DFT results

RbIF6 [Fm-3m, #225]; DFT (PBE); energy of formation: -1.95 eV per atom
Ta2AuBe3 [P6_3/mmc, #194]; r2SCAN meta-GGA; energy of formation: -0.21 eV per atom